Simulation summary

Compound	Symmetry	System	Functional	Result
cubic gold(I) oxide	Fd3̄m	without spin polarization	PBE	D_calc 6.51 g/cm^3; cohesive energy of the solid 2.84 eV atom⁻¹
rhombohedral ordered Mg₀.₅Zn₀.₅S	R3̄m	-	HSE06	calculated minimum direct energy gap 2.62 eV
monoclinic RbCrCl₃	C2/c	-	r²SCAN+U+rVV10	D_calc 3.12 g/cm^3; signed distance to the hull of all other phases (positive above) -10 meV/atom
I2O3	C2	-	r²SCAN+rVV10	calculated band-gap energy 1.18 eV
hexagonal ScTi₂B₆	P6/mmm	-	PBE	D_calc 4.21 g/cm^3; signed distance to the hull of all other phases (positive above) -4 meV/atom; cohesive energy of the solid 6.79 eV atom⁻¹; D(E_F) 0.19 per eV per atom
Ni2ScSbO6	R3	-	r2SCAN	formation energy from the elements -2.00 eV atom⁻¹
orthorhombic UCoSi₂	Cmcm	-	r2SCAN	formation energy from the elements -0.58 eV atom⁻¹
triclinic CuMnO₃	P1̄	element: Mn	PBEsol+U+V (U and V by linear response)	maximum local magnetic moment (PBEsol+U+V) 2.73 μB